HSE06-D3(BJ) on r²SCAN+rVV10 geometries run on a bilayer of PtSSe (S-Pt-Se from the bottom) on HfS2 sliding from AbC AcB to AbC BaC stacking, sites lettered from the bottom, anions in capitals, strained to a common lattice (remark: not checked against measurements) finished: change in the electrostatic potential step (vacuum above minus below) = -93.5 mV, switchable 2D polarization (half the magnitude of the change in the vertical dipole per area) = 0.414 pC/m
HSE06-D3(BJ) on r²SCAN+rVV10 geometries run on parallel bilayer of CdI2-type ZnBr2 on HfSe2 sliding from AbC AbC to AbC BcA stacking, sites lettered from the bottom, anions in capitals, strained to a common lattice (remark: not checked against measurements) finished: change in the electrostatic potential step (vacuum above minus below) = -34.1 mV, switchable 2D polarization (half the magnitude of the change in the vertical dipole per area) = 0.151 pC/m
DFT (LDA) run on HfSe2-supported ZrSSe layer (Se-Zr-S bottom to top) under the AbC AcB → AbC BaC sliding transition, sites lettered from the bottom, anions in capitals, strained to a common lattice (remark: not checked against measurements; rough, as the gap is nearly or fully closed) finished: change in the electrostatic potential step (vacuum above minus below) = -223.5 mV, switchable 2D polarization (half the magnitude of the change in the vertical dipole per area) = 0.989 pC/m, sliding barrier (out of AbC BaC stacking) = 13.07 meV per unit cell, sliding barrier per area (out of AbC BaC stacking) = 1.123 meV/Å², sliding barrier (out of AbC AcB stacking) = 13.03 meV per unit cell, peak interlayer shear stress (out of AbC BaC stacking) = 270 MPa
rev-vdW-DF2 run on bilayer of α-In2Se3-type Ga2Te3 (fourfold side down) sliding from AbBcA BaAcB to AbBcA CbBaC stacking, sites lettered from the bottom, anions in capitals (remark: not checked against measurements; rough, as the gap is nearly or fully closed; a layer's own planes slip at some shifts, so it may keep its form only by symmetry) finished: change in the electrostatic potential step (vacuum above minus below) = -12.2 mV, switchable 2D polarization (half the magnitude of the change in the vertical dipole per area) = 0.054 pC/m
HSE06-D3(BJ) on r²SCAN+rVV10 geometries run on bilayer of BiTeBr (Br-Bi-Te from the bottom) on BiTeBr (Te-Bi-Br from the bottom) sliding from AbC AcB to AbC BaC stacking, sites lettered from the bottom, anions in capitals (remark: not checked against measurements) finished: change in the electrostatic potential step (vacuum above minus below) = 33.0 mV, switchable 2D polarization (half the magnitude of the change in the vertical dipole per area) = 0.146 pC/m